amorphous In-Ga oxide (In:Ga = 1:2), Ga atom (bonded to 4 O; 3.13 Å from the defect) at an O vacancy (charge +2; the missing O was bonded to 2 In and 1 Ga; nearest metals In at 1.6 Å, Ga at 2.6 Å, In at 2.6 Å, Ga at 3.1 Å and Ga at 3.6 Å) / r2SCAN (remark: such values missed their lab check; a learned potential made the glass; includes a lasting rearrangement of the glass) / ⁷¹Ga quadrupole coupling constant (C_Q) 25.0 MHz / EFG asymmetry parameter η 0.38
clean Rh(111), band of the antisymmetric deformation of CH3 bonded to Al and Rh (the lower in wavenumber of 2 such; one mode per cell) at the reacting site before the step Cl* + AlMe2* → AlMe2Cl (earlier: AlMe2Cl monomer dissociates at its bond to Cl), lateral cell size 1.0 nm² / rev-vdW-DF2 (remark: not checked against measurements) / integrated IR absorption intensity per cell, polarised along the surface normal 0.0 km/mol
low-cristobalite SiO2(101) (single-silanol coverage: 4.9 nm⁻²), band of the bend of OH bonded to Si (the lower in wavenumber of 2 such; one mode per cell) at the reacting site after the step Mg-O-H* + Hf(NMe2)4 → Mg-O-Hf(NMe2)3* + HNMe2 (earlier: MgCp2 binds at O-H and loses Cp as CpH, then H2O replaces the grafted group's Cp with OH, releasing CpH), lateral cell size 1.6 nm² / PBEsol (remark: not checked against measurements; the product may have lower forms) / integrated IR absorption intensity per cell, polarised along the surface normal 1.2 km/mol
amorphous oxide of In and Zn in the atomic ratio 1:1, O atom (neighbours Zn at 1.96 Å (which has 4 O), Zn at 1.98 Å (4 O), In at 2.09 Å (5 O), In at 2.28 Å (6 O)), defect-free quenched configuration #7, spectral broadening 1 eV, measured ZnO peak used as the energy calibration standard / r²SCAN with a full core hole (remark: not checked against measurements; a learned potential made the glass) / X-ray absorption cross-section σ at O K-edge peak 1 of 2 0.87 Mb / σ_peak (O K-edge, 2nd of 2 peaks) 0.98 Mb